| crystal | system | theory | remark | result |
|---|---|---|---|---|
| P-doped silica glass (PSG, atomic P/Si = 1/8, Si₃₂P₄O₇₄ supercell) | one Cl2 molecule, in the ring of 9 Si, 1 P and 10 O forming one cell's limiting constriction, whose centre lies 1.9 Å from the nearest atom of the undistorted network, shortest contact 2.76 Å for Cl···O | transition-state theory on r²SCAN+rVV10 | not checked against measurements; the glass is a bond-switching model; uncertain by an order of magnitude or more; a real film may be far more permeable | log10 of that cell's dilute-gas permeability in mol/(m s Pa) at 25 °C -41.9; log10 of that cell's dilute-gas permeability in mol/(m s Pa) at 200 °C -32.5; log10 of that cell's dilute-gas permeability in mol/(m s Pa) at 400 °C -27.7; log10 of that cell's dilute-gas permeability in mol/(m s Pa) at 900 °C -22.7 |
| hydrogen-free a-SiOC containing 9 at.% carbon (Si₄₂C₁₀O₆₄ cell) | one Ar atom, diffusion bottleneck of a single cell, in an Si9O9 ring, centered 2.46 Å from the closest atom of the guest-free glass, closest contact d(Ar–O) = 2.61 Å | transition-state theory on r²SCAN+rVV10 | not checked against measurements; the glass is a bond-switching model; may hold only below about 10^5 Pa; uncertain by an order of magnitude or more; a real film may be far more permeable | log10 of that cell's dilute-gas permeability in mol/(m s Pa) at 25 °C -23.3 |